Calculated properties

SnTi2CaO6(001) surface in Amm2 | r2SCAN (remark: may be polar) | surface energy σ 1.07 J m-2
InBi2Se4I(001) surface in Cmcm | r²SCAN+rVV10 | surface energy σ 0.27 J m-2
Ir2ScSi2(103) surface in I4/mmm | r2SCAN | surface energy σ 1.89 J m-2
La3Ge(120) surface in P42/n | PBEsol | surface energy σ 0.90 J m-2
Al2Nb3(201) surface in P4/mbm | r2SCAN | surface energy σ 2.46 J m-2
TbMg2 in P63/mmc, (21-30) surface | r2SCAN | surface energy σ 1.01 J m-2
cubic BaF2 in Fm-3m, (110) surface | r²SCAN+rVV10 | surface energy σ 0.56 J m-2 [lab value: BaF2 (fluorite, Fm-3m): surface energy 0.28 J/m² (controlled cleavage)]
Bi2SrO6(2-1-12) surface in P-31m | r²SCAN+rVV10 | surface energy σ 0.98 J m-2
MoHfP(11-20) surface in P-62m | r2SCAN | surface energy σ 2.62 J m-2
antiperovskite Sc3InN in Pm-3m, (110) surface | r2SCAN | surface energy σ 1.86 J m-2
SnTi3O(130) surface in Cmcm | r2SCAN | surface energy σ 1.16 J m-2
In2PdBa3(11-2) surface in C2/c | r2SCAN | surface energy σ 0.48 J m-2
Co3Mn5(110) surface in Cmmm | r2SCAN | surface energy σ 2.48 J m-2
GaFe6(42-1) surface in C2/m | r2SCAN | surface energy σ 2.26 J m-2
SnCdAg2Te3S(010) surface in P1 | r2SCAN | surface energy σ 0.27 J m-2
Hf3Zn5 in Cmcm, (111) surface | r2SCAN | surface energy σ 1.76 J m-2
Ta2Bi4O11(101) surface in P-1 | r2SCAN | surface energy σ 0.52 J m-2
PtFe2(311) surface in Fd-3m | r2SCAN | surface energy σ 2.10 J m-2
Ga6MnNd2(110) surface in Fm-3m | r2SCAN | surface energy σ 1.20 J m-2
MoTaB2(015) surface in Amm2 | r2SCAN | surface energy σ 3.31 J m-2
Ta2CrB2 in P4/mbm, (221) surface, no spin | PBEsol | surface energy σ 4.02 J m-2
LiScF4 in I41/a, (213) surface | r2SCAN | surface energy σ 0.59 J m-2
CoMnSi2(120) surface in P21 | r2SCAN | surface energy σ 1.87 J m-2
Sc2Cu2Sr3O5S2(101) surface in I4/mmm | r2SCAN | surface energy σ 0.90 J m-2